Calculated properties

## low-density non-crystalline InGaZnO4 (mass density 5.53 g/cm³), In atom (with a share of the trapped electrons; neighbours O at 2.11, 2.12 and 2.13 Å; nearest metal In at 2.68 Å; 2.64 Å from the defect) at an O vacancy holding one H (charge -1; as H on metal; the missing O was bonded to 1 In, 1 Ga and 1 Zn; nearest metals Ga at 1.8 Å, Zn at 1.9 Å, In at 2.6 Å, Ga at 2.8 Å and Ga at 3.4 Å)
HSE06 on r2SCAN geometries results
remark: such values missed their lab check, which had only other elements; a learned potential made the glass; metals trap two of the electrons, and in HSE06 such forms are almost never as stable as charge +1
¹¹⁵In NQCC (C_Q): 332 MHz
EFG tensor asymmetry: 0.83

## amorphous oxide with a metal composition of In:Ga:Zn = 3:1:2, In atom (bonded to 5 O at 2.02 to 2.21 Å), defect-free, melt-quenched sample 5
DFT-r2SCAN results
remark: such values missed their lab check, which had only other elements; a learned potential made the glass
¹¹⁵In NQCC (C_Q): 145 MHz
EFG tensor asymmetry: 0.59

## amorphous oxide with a metal composition of In:Ga:Zn = 1:3:2, In atom (with a share of the trapped electrons; neighbours O at 2.14 and 2.43 Å; nearest metal Ga at 3.01 Å; 2.57 Å from the defect) at interstitial H (charge -1; as a hydroxyl; nearest metals Ga at 2.4 Å, Ga at 2.4 Å, In at 2.6 Å, In at 2.6 Å and Ga at 3.0 Å)
HSE06 on r2SCAN geometries results
remark: such values missed their lab check, which had only other elements; a learned potential made the glass; it may ionize in a larger cell; metals trap two of the electrons, and in HSE06 such forms are almost never as stable as charge +1
¹¹⁵In NQCC (C_Q): -359 MHz
EFG tensor asymmetry: 0.61

## In2O3 in the amorphous state, In atom (bonded to 5 O and 1 H; to 6 O without the defect; 2.18 Å from the defect) at an O vacancy holding one H (charge +1; as H on metal; the missing O was bonded to 3 In; nearest metals In at 2.0 Å, In at 2.2 Å, In at 2.5 Å, In at 3.2 Å and In at 3.7 Å)
LAK on r2SCAN geometries results
remark: such values missed their lab check, which had only other elements; a learned potential made the glass
¹¹⁵In NQCC (C_Q): -175 MHz

## amorphous oxide with a metal composition of In:Ga:Zn = 3:1:1, In atom (bonded to 6 O; 3.97 Å from the defect) at an O vacancy holding one H (charge -1; as H on metal; the missing O was bonded to 3 In; nearest metals In at 1.8 Å, In at 2.0 Å, In at 2.5 Å, Zn at 2.6 Å and In at 3.6 Å)
HSE06 on r2SCAN geometries results
remark: such values missed their lab check, which had only other elements; a learned potential made the glass; metals trap two of the electrons, and in HSE06 such forms are almost never as stable as charge +1
¹¹⁵In NQCC (C_Q): -185 MHz

## amorphous In-Ga oxide (In:Ga = 1:1), In atom (bonded to 5 O and 1 H; to 5 O without the defect; 1.98 Å from the defect) at interstitial H (charge -1; as H on metal; nearest metals In at 1.7 Å, In at 2.0 Å, Ga at 3.2 Å, Ga at 3.5 Å and In at 3.5 Å)
LAK on r2SCAN geometries results
remark: such values missed their lab check, which had only other elements; a learned potential made the glass; usually not the lowest form at this charge; includes a lasting rearrangement of the glass
¹¹⁵In NQCC (C_Q): -195 MHz

## amorphous oxide with a metal composition of In:Ga:Zn = 2:1:1, In atom (bonded to 6 O at 2.09 to 2.32 Å), defect-free, melt-quenched sample 6
LAK on r2SCAN geometries results
remark: such values missed their lab check, which had only other elements; a learned potential made the glass
¹¹⁵In NQCC (C_Q): 239 MHz

## amorphous In-Ga-Zn oxide (In:Ga:Zn = 1:3:6), In atom (bonded to 5 O at 2.11 to 2.24 Å), defect-free, quenched sample 3
LAK on r2SCAN geometries results
remark: such values missed their lab check, which had only other elements; a learned potential made the glass; the sign means little, as η is near 1
¹¹⁵In NQCC (C_Q): -161 MHz

## amorphous In-Ga-O with In:Ga = 2:1, In atom (bonded to 4 O at 2.07 to 2.12 Å), defect-free, melt-quenched sample 2
DFT-r2SCAN results
remark: such values missed their lab check, which had only other elements; a learned potential made the glass; the sign means little, as η is near 1
¹¹⁵In NQCC (C_Q): -171 MHz
EFG tensor asymmetry: 0.95

## amorphous In-Zn-O with In:Zn = 1:2, In atom (bonded to 6 O; 3.80 Å from the defect) at an O vacancy (charge 0; the missing O was bonded to 4 In; nearest metals In at 1.7 Å, In at 1.8 Å, In at 2.5 Å, Zn at 2.9 Å and In at 2.9 Å)
LAK on r2SCAN geometries results
remark: such values missed their lab check, which had only other elements; a learned potential made the glass; includes a lasting rearrangement of the glass
¹¹⁵In NQCC (C_Q): 271 MHz

## amorphous In-Ga oxide (In:Ga = 3:1), In atom (bonded to 5 O; 2.31 Å from the defect) at an O vacancy (charge 0; the missing O was bonded to 4 In; nearest metals In at 1.8 Å, In at 2.2 Å, In at 2.3 Å, In at 2.4 Å and Ga at 3.6 Å)
LAK on r2SCAN geometries results
remark: such values missed their lab check, which had only other elements; a learned potential made the glass
¹¹⁵In NQCC (C_Q): 233 MHz

## amorphous oxide with a metal composition of In:Ga:Zn = 4:1:1, In atom (bonded to 5 O at 2.04 to 2.31 Å), defect-free, melt-quenched sample 2
r2SCAN with semicore states results
remark: such values missed their lab check, which had only other elements; a learned potential made the glass
¹¹⁵In NQCC (C_Q): -192 MHz

## amorphous oxide with a metal composition of In:Ga:Zn = 2:1:2, In atom (bonded to 4 O and 1 H; to 5 O without the defect; 1.89 Å from the defect) at an O vacancy holding one H (charge -1; as H on metal; the missing O was bonded to 3 In and 1 Ga; nearest metals Ga at 1.6 Å, In at 2.2 Å, In at 2.4 Å, In at 2.5 Å and Ga at 3.4 Å)
DFT-r2SCAN results
remark: such values missed their lab check, which had only other elements; a learned potential made the glass; the structure isn't a minimum in HSE06; it may ionize in a larger cell; metals trap two of the electrons, and in HSE06 such forms are almost never as stable as charge +1
¹¹⁵In NQCC (C_Q): 184 MHz
EFG tensor asymmetry: 0.81

## amorphous oxide with a metal composition of In:Ga:Zn = 3:2:1, In atom (bonded to 5 O; 3.62 Å from the defect) at an O vacancy (charge +2; the missing O was bonded to 2 In and 1 Ga; nearest metals In at 2.2 Å, Ga at 2.3 Å, In at 2.6 Å, In at 3.0 Å and Ga at 3.4 Å)
HSE06 on r2SCAN geometries results
remark: such values missed their lab check, which had only other elements; a learned potential made the glass
¹¹⁵In NQCC (C_Q): -288 MHz

## amorphous In-Ga-Zn oxide (In:Ga:Zn = 5:1:6), In atom (bonded to 5 O; 3.75 Å from the defect) at an O vacancy holding two H (charge +2; as one H on metal and a hydroxyl; the missing O was bonded to 1 In, 1 Ga and 1 Zn; nearest metals Zn at 1.7 Å, Ga at 2.0 Å, In at 2.8 Å, Zn at 3.3 Å and Zn at 3.3 Å)
HSE06 on r2SCAN geometries results
remark: such values missed their lab check, which had only other elements; a learned potential made the glass
¹¹⁵In NQCC (C_Q): -238 MHz

## amorphous oxide with a metal composition of In:Ga:Zn = 1:1:4, In atom (bonded to 5 O; 3.99 Å from the defect) at interstitial H (charge -1; as H on metal; nearest metals Zn at 1.7 Å, Zn at 1.8 Å, Zn at 2.4 Å, Zn at 2.6 Å and Zn at 2.6 Å)
DFT-r2SCAN results
remark: such values missed their lab check, which had only other elements; a learned potential made the glass; usually not the lowest form at this charge
¹¹⁵In NQCC (C_Q): -199 MHz
EFG tensor asymmetry: 0.83

## amorphous oxide with a metal composition of In:Ga:Zn = 4:2:3, In atom (bonded to 6 O at 2.15 to 2.27 Å), defect-free, melt-quenched sample 1
r2SCAN with semicore states results
remark: such values missed their lab check, which had only other elements; a learned potential made the glass
¹¹⁵In NQCC (C_Q): -139 MHz

## amorphous In-Zn-O with In:Zn = 2:1, In atom (with a share of the trapped electrons; neighbours O at 2.21, 2.21, 2.26, 2.30 and 2.37 Å; nearest metal In at 3.22 Å; 1.79 Å from the defect) at an O vacancy (charge 0; the missing O was bonded to 3 In; nearest metals In at 1.7 Å, In at 1.8 Å, In at 2.8 Å, In at 3.3 Å and In at 3.7 Å)
DFT-r2SCAN results
remark: such values missed their lab check, which had only other elements; a learned potential made the glass
¹¹⁵In NQCC (C_Q): 132 MHz
EFG tensor asymmetry: 0.70

## amorphous oxide with a metal composition of In:Ga:Zn = 1:2:1, In atom (bonded to 6 O; 2.68 Å from the defect) at interstitial H (charge +1; as a hydroxyl; nearest metals Ga at 2.4 Å, In at 2.6 Å, In at 2.7 Å, In at 2.9 Å and In at 3.0 Å)
LAK on r2SCAN geometries results
remark: such values missed their lab check, which had only other elements; a learned potential made the glass
¹¹⁵In NQCC (C_Q): -131 MHz

## amorphous In-Zn oxide (In:Zn = 5:1), In atom (bonded to 5 O; 3.47 Å from the defect) at an O vacancy holding one H (charge +1; as H on metal; the missing O was bonded to 3 In; nearest metals In at 2.1 Å, In at 2.3 Å, In at 2.5 Å, In at 3.1 Å and In at 3.2 Å)
HSE06 on r2SCAN geometries results
remark: such values missed their lab check, which had only other elements; a learned potential made the glass
¹¹⁵In NQCC (C_Q): 131 MHz

## amorphous oxide with a metal composition of In:Ga:Zn = 5:1:3, In atom (with a share of the trapped electrons; neighbours O at 2.17, 2.19 and 2.27 Å; nearest metal Zn at 2.76 Å; 1.35 Å from the defect) at an O vacancy (charge 0; the missing O was bonded to 2 In and 2 Zn; nearest metals In at 1.4 Å, Zn at 1.8 Å, Zn at 2.6 Å, In at 2.6 Å and Zn at 3.1 Å)
DFT-r2SCAN results
remark: such values missed their lab check, which had only other elements; a learned potential made the glass
¹¹⁵In NQCC (C_Q): 251 MHz
EFG tensor asymmetry: 0.33

## amorphous oxide with a metal composition of In:Ga:Zn = 1:1:2, In atom (bonded to 4 O; to 5 O without the defect; 2.32 Å from the defect) at an O vacancy (charge +2; the missing O was bonded to 1 In, 1 Ga and 2 Zn; nearest metals Zn at 1.7 Å, In at 2.3 Å, Ga at 2.5 Å, Zn at 3.1 Å and Zn at 3.3 Å)
LAK on r2SCAN geometries results
remark: such values missed their lab check, which had only other elements; a learned potential made the glass; includes a lasting rearrangement of the glass
¹¹⁵In NQCC (C_Q): 256 MHz